monoclinic Ba16GdO40Sc15(201) in Pm / r²SCAN / E_surf: 0.82 J m⁻²